Computed values

TS1 structure for attack of HF on SnF$_{3}$-OSn(OH)$_{3}$ (a molecular model of SnO$_{2}$) leading to Sn–O cleavage in water, 3 further explicit waters, etchant at 1 mol/L, a path on which the metal first binds the new group; at this point: Sn-F forms and H transfer
functional: ωB97M-V/SMD//B3LYP-D4
Wiberg bond order (WBO) of the tin–oxygen bond to the leaving group: 0.45
charge of the central Sn in Knizia's intrinsic atomic orbital scheme: 2.14 e
IAO charge on the leaving O: -0.85 e

ordered Hf$_{0.5}$Zr$_{0.5}$O$_{2}$ (space group Cmmm), substitutional La impurity at the Hf site, with the pure elements as reservoirs
functional: DFT-HSE06
remark: a hybrid suits this metal reservoir poorly; not checked against measurements
formation energy (charge +1, Fermi level at VBM): 3.39 eV

the reactant complex of the gas-phase protolysis WO(NH2)F3 + NH3 → WO(NH2)2F2 + HF, singlet
functional: ωB97M-V//ωB97X-D3(BJ)
remark: not checked against measurements
ΔH(298 K) relative to separated reactants: -95.1 kJ/mol

Pd$_{2}$Si (10$\bar{1}$0) (space group P$\bar{6}$2m), Fe2P-type structure, 16.8 Å slab, relaxed in the 1×1 cell, cut between atomic planes 1.49 Å apart, with Pd and Si outermost on one side and Pd on the other, on the side cut with Pd outermost, for the Pd atom 0.33 Å below the outermost atom
functional: DFT-r2SCAN
remark: may depend on the slab's thickness; the slab may have begun to change phase, so it may depend on the thickness
atomic displacement along the outward surface normal from the bulk-truncated position: -0.64 Å
displacement parallel to the surface from the ideal bulk site: 0.30 Å
Bader effective charge Q: -0.51 e
shortest Pd-Si interatomic distance: 2.38 Å

zincblende Si$_{0.5}$Ge$_{0.5}$, Mn interstitial defect, an ordered alloy, charge +1, spin 2, about C3v symmetry, nucleus: Si with 4 Ge at 2.39 to 2.40 Å, 4.61 Å from the atom with the most spin, mean of 6 alike
functional: PBEsol on HSE06 geometries
remark: the isotropic part lacks core polarization
A$_{iso}$(²⁹Si): -2.94 MHz
axial component b of the ²⁹Si hyperfine tensor (A∥ = a + 2b): -0.28 MHz

the reaction Hf(HN(CH3)2)CpN* → HfCpN* + HN(CH3)2* on Hf/N-terminated HfN(100)
functional: RPBE//rev-vdW-DF2
barrier height from the adsorbed reactant to the transition state: 0.64 eV

ScF$_{3}$(100), fivefold site, ligand transfer F* + SnCl4 → Cl* + SnFCl3, which hands Cl to a top Sc atom (originally bonded to 5 F), 1.62 nm² cell
functional: ωB97M-V//r2SCAN+rVV10
remark: not checked against measurements
adsorption energy E$_{ads}$ prior to reaction, with negative values for exothermic adsorption: -1.65 eV
reaction energy from the separated reactants to the separated products: 0.34 eV

decomposition of adsorbed SiH$_{3}$Cl to adsorbed SiH$_{3}$ and adsorbed Cl on silicon-terminated TaSi$_{2}$(10$\bar{1}$2) with 11.8 preadsorbed silicon atoms per square nanometer, 1.53 nm² cell
functional: rev-vdW-DF2
remark: this method missed its lab check on clean surfaces' barriers
barrier height from the adsorbed reactant to the transition state: 0.41 eV
reverse activation energy relative to the separately adsorbed products: 1.49 eV
energy of the activated complex relative to the reactant in the gas phase: -0.02 eV